Computed values

HfTiO4 (P-1), Hf vacancy, in the growth that favours it most
functional: r2SCAN with HSE06 band edges
defect formation energy ΔHD,q (q = +4, EF = EV): 4.15 eV
defect formation energy ΔHD,q (q = +3, EF = EV): 4.02 eV
defect formation energy ΔHD,q (q = +2, EF = EV): 4.77 eV
defect formation energy ΔHD,q (q = +1, EF = EV): 5.55 eV
defect formation energy ΔHD,q (q = -1, EF = EV): 8.39 eV
defect formation energy ΔHD,q (q = -2, EF = EV): 10.47 eV

antifluorite disodium selenide, sodium-site lithium, in the growth that favours it most
functional: r2SCAN+rVV10 with HSE06 band edges
formation energy (EF = Eg/2): 0.31 eV